silicon [Fd-3m], Cr substituting for Si at an undissociated screw dislocation, Burgers vector 1/2⟨110⟩, line along ⟨110⟩, core structure: glide set, reconstructed with a double period, one defect per 15.4 Å of line | HSE06 on r2SCAN geometries (remark: the same calculation in r2SCAN missed its lab check) | binding energy to the dislocation (positive = attractive) for a mid-gap Fermi level, charge state -1 at the core and 0 in the bulk 1.20 eV | dislocation binding energy of the defect with charge 0, positive if attractive 0.95 eV | dislocation binding energy of the defect with charge -1, positive if attractive 1.50 eV
SiC [F-43m], interstitial He at the C core of the 90° Shockley partial, Burgers vector 1/6⟨112⟩, line along ⟨110⟩, glide plane (111), core structure: glide set, with the double-period reconstruction, one defect per 12.3 Å of line | r2SCAN meta-GGA (remark: this method missed its lab check in Si) | dislocation binding energy of the defect with charge 0, positive if attractive 1.19 eV
gallium arsenide [F-43m], Li interstitial at the perfect screw dislocation, Burgers vector 1/2⟨110⟩, line along ⟨110⟩, core structure: glide set, reconstructed with a double period, one defect per 16.0 Å of line | HSE06 on r2SCAN geometries (remark: the same calculation in r2SCAN missed its lab check in Si) | binding energy to the dislocation (positive = attractive) for a mid-gap Fermi level, charge state 0 at the core and +1 in the bulk 0.56 eV | dislocation binding energy of the defect with charge +1, positive if attractive 0.50 eV
InP [F-43m], S on P's site at the In core of the perfect 60° dislocation, Burgers vector 1/2⟨110⟩, line along ⟨110⟩, glide plane (111), core structure: glide set, with a 5/7 ring and a single period, one defect per 16.7 Å of line | dielectric-dependent r2SCAN hybrid on r2SCAN geometries (remark: the same calculation in r2SCAN missed its lab check in Si; includes the potential of a charged line, which depends on the cell) | dislocation binding energy of the defect with charge +1, positive if attractive 0.19 eV